- MgHgS₂ in R3m, No. 160, +1.5% (0001) biaxial strain: vdW-DF-cx elastic strain energy 3.109 meV atom⁻¹, average in-plane normal stress (+ tensile, − compressive) 1.354 GPa
- epsilon-indium(II) selenide, biaxially strained by +3% in the (0001) plane, cell otherwise fixed: PBE+D3(BJ) elastic strain energy 11.66 meV atom⁻¹, average in-plane normal stress (+ tensile, − compressive) 2.214 GPa
- GeSi7 in P-43m, -1.2% biaxial strain in the (001) plane: DFT-LDA elastic strain energy 3.167 meV atom⁻¹, average in-plane normal stress (+ tensile, − compressive) -2.083 GPa
- cuprite dicopper oxide, shear strain of +4.5% between the [001] and [110] directions: rigid-ion Morse (force field) elastic strain energy 1.640 meV atom⁻¹, shearing stress (τ) 0.914 GPa
- MnO in R-3m, +1% uniaxial strain along [11-20]: PET-OMat-S (machine-learned potential) (remark: doubtful) elastic strain energy 0.573 meV atom⁻¹, uniaxial stress σ (positive in tension) 1.608 GPa
- Cu2InGaO4 in Pnnm, +2% biaxial strain in the (100) plane: PET-OMat-S+D3(BJ) (machine-learned potential) elastic strain energy 9.161 meV atom⁻¹, average in-plane normal stress (+ tensile, − compressive) 5.647 GPa
- HfZr₂TaO₈ in P-4m2, No. 115, -1% (100) biaxial strain: PET-OMAD-S (machine-learned potential) elastic strain energy 2.417 meV atom⁻¹, average in-plane normal stress (+ tensile, − compressive) -3.560 GPa
- Ba₂ZrTiO₆ in P4/mmm, No. 123, biaxially strained by +1% in the (100) plane, cell otherwise fixed: DFT (PBEsol) elastic strain energy 3.107 meV atom⁻¹, average in-plane normal stress (+ tensile, − compressive) 3.869 GPa
- Mg₂Zn₄SSe₅ in P3m1, No. 156, biaxially strained by +1.6% in the (0001) plane, cell otherwise fixed: MACE-MPA-0+D3(BJ) (machine-learned potential) elastic strain energy 4.959 meV atom⁻¹, average in-plane normal stress (+ tensile, − compressive) 2.049 GPa
- SiO₂ (silicon dioxide) in C222₁, No. 20, biaxially strained by +2% in the (001) plane, cell otherwise fixed: DFT (PBE) elastic strain energy 2.539 meV atom⁻¹, average in-plane normal stress (+ tensile, − compressive) 1.270 GPa
- In₃P₂Sb in Imm2, No. 44, shear strain of +4.5% between the [010] and [100] directions: PET-OMat-S (machine-learned potential) elastic strain energy 3.284 meV atom⁻¹, shearing stress (τ) 0.789 GPa
- SnCO₄ in I-4, No. 82, biaxially strained by +2.4% in the (001) plane, cell otherwise fixed: PET-OMAD-S (machine-learned potential) elastic strain energy 3.981 meV atom⁻¹, average in-plane normal stress (+ tensile, − compressive) 2.107 GPa
- KScSTe in R3m, No. 160, -1.5% uniaxial strain parallel to [11-20]: DFT (PBE) elastic strain energy 1.284 meV atom⁻¹, uniaxial stress σ (positive in tension) -0.955 GPa
- Sc8InGaAl2N12 in P-1, -4.5% biaxial strain in the (001) plane, other dimensions held: r2SCAN meta-GGA elastic strain energy 85.65 meV atom⁻¹, average in-plane normal stress (+ tensile, − compressive) -31.09 GPa
- Ti₂SiGe in Pmmm, No. 47, shear strain of +1.5% between the [010] and [001] directions: PET-MAD-S 1.6 (machine-learned potential) elastic strain energy 0.082 meV atom⁻¹, shearing stress (τ) 0.067 GPa
- MgCd₂PAs in P3m1, No. 156, [11-20] axis strained by +3.6%, remaining dimensions unchanged: MACE-MPA-0 (machine-learned potential) elastic strain energy 6.522 meV atom⁻¹, uniaxial stress σ (positive in tension) 2.474 GPa